According to DFT-r2SCAN, an In atom (bonded to 6 O at 2.13 to 2.37 Å) in indium zinc oxide (amorphous, 2 In per 1 Zn) (quenched structure 8, no defects) (remark: such values missed their lab check, which had only other elements; a learned potential made the glass) has an indium-115 quadrupolar coupling C_Q of 156 MHz and a η (EFG) of 0.79.

At the r²SCAN+rVV10 level, Zr(NMe2)4 adsorbed on bare β-Si3N4(0001) (coverage 0.67 per nm², intact) (remark: partly dissociated, with a bond stretched by over 18%; the surface is metastable, as it has a lower form) shows a minimum Zr-N distance between adsorbate Zr and surface N of 2.35 Å, a minimum N-Si distance between adsorbate N and surface Si of 1.79 Å, a largest change in zirconium-nitrogen bond length on adsorption of 0.440 Å, a largest change in carbon-nitrogen bond length on adsorption of 0.047 Å and a largest change in carbon-hydrogen bond length on adsorption of -0.019 Å.

At the HSE06 (relaxed in HSE06) level, O interstitial in amorphous In-Zn-O (In:Zn = 1:1) (site-averaged) (remark: a learned potential made the glass; not checked against measurements, and a related check on crystals missed) shows an ε(2−/0) − Ev of 1.44 eV.

At the DFT-PBEsol level, the band of the Mo-Cl stretch of Cl bonded to Mo (one mode per cell) at the reacting site after the step MoO2Cl2 → MoO2Cl* + Cl* on adsorbate-free Ge(100) with tilted dimers in a p(2×2) arrangement (simulation cell of 1.3 nm²) (remark: the product may have lower forms) shows a harmonic wavenumber of 405 cm⁻¹.

At the optB88-vdW//rev-vdW-DF2 level, the elementary step Ru(acac)2(CO)₂(ads) → Ru(acac)(CO)₂(ads) + acac(ads) on Si-precovered Ru(101̄5) (5.9 Si/nm²) (1.69 nm² cell, acac: acetylacetonate) (remark: the same calculation in rev-vdW-DF2 missed its lab check on clean surfaces' barriers; the clean surface was searched harder than the layer; DFT didn't follow the whole path; the clean surface's value is doubtful; it binds differently on the clean surface) shows a change in transition-state energy from the clean surface, with both energies relative to the gas of 2.11 eV.

At the RPBE level, a periodically ordered alloy containing 1 Se_Mo per 16 Mo lattice sites in molybdenum [Im3̄m] (Mo₁₅Se (Pm-3m), neutral cell) shows a mean lattice parameter ⟨a⟩ (host-cell basis) of 3.176 Å.

At the DFT-HSE06 level, a nearest-neighbor N_O–Sn_Hf pair in monoclinic hafnia (charge +2, spin 1/2, on the O site with 3 Hf at a mean 2.08 Å, about C1 symmetry, nucleus: O with 3 Hf at 2.05 to 2.11 Å, 2.71 Å from the atom with the most spin) shows a p-orbital spin population in the atom's PAW sphere of 0.023 electrons.

At the HSE06 ΔSCF on r²SCAN geometries level, an O atom (neighbours Ga at 1.85 Å (which has 4 O), Zn at 1.91 Å (4 O), Zn at 2.04 Å (4 O), Zn at 2.09 Å (4 O)) in gallium zinc oxide (amorphous, 1 Ga per 5 Zn) (quenched structure 5, no defects) (remark: not checked against measurements; a learned potential made the glass) shows a ΔEB(O 1s) with respect to the pristine-film O average of 0.42 eV.

At the transition-state theory on HSE06-D3(BJ)//r²SCAN+rVV10 level, the ligand transfer F* + SOCl2 → Cl* + SOFCl, which hands Cl to a top Mg atom (originally bonded to 5 F) on MgF2(110) (1.58 nm² cell) (remark: r2SCAN+rVV10 missed its lab check on barriers; a lower path may exist; the products lie above the transition state) shows a log10 of the rate per vacant site in s⁻¹ for barrier crossing from the gas phase, 1 Torr and 250 °C of -1.5, a log10 of the rate per vacant site in s⁻¹ for barrier crossing from the gas phase, 1 Torr and 350 °C of -1.1, a log10(k/s⁻¹) from the adsorbed state at 150 °C of -2.0, a log10(k/s⁻¹) from the adsorbed state at 250 °C of 0.8 and a log10(k/s⁻¹) from the adsorbed state at 350 °C of 2.8.

At the r²SCAN on HSE06 geometries level, a nearest-neighbor P_Si–V_Si pair in hafnon (hafnium silicate) (charge 0, spin 1/2, about C1 symmetry, nucleus: Hf with 8 O at 1.96 to 2.41 Å, 3.18 Å from the atom with the most spin) shows a Voronoi spin population of the atom of -0.002 electrons.

At the DFT-HSE06 level, Mg on Ti's site next to a vacancy of O in rutile TiO2 [P42/mnm] (charge -1, spin 1/2, about C1 symmetry, nucleus: Ti with 6 O at 1.91 to 2.03 Å, 3.53 Å from the atom with the most spin, mean of 2 alike) shows a Voronoi spin population of the atom of 0.015 electrons, a Ns↑ − Ns↓ in the atom's PAW sphere of 0.001 electrons and a Nd↑ − Nd↓ in the atom's PAW sphere of 0.015 electrons.

At the LAK on r²SCAN geometries level, an O atom (bonded to 1 In, 1 Ga and 1 Zn; to 2 In and 1 Ga without the defect; 2.08 Å from the defect) at an O vacancy (charge +2; the missing O was bonded to 2 In, 1 Ga and 1 Zn; nearest metals Zn at 2.2 Å, In at 2.3 Å, In at 2.3 Å, Ga at 2.9 Å and Ga at 3.2 Å) in In-Ga-Zn oxide (amorphous, 1:3:2 metal atomic ratio) (remark: such values missed their lab check; a learned potential made the glass) shows an oxygen-17 quadrupolar coupling C_Q of 4.40 MHz.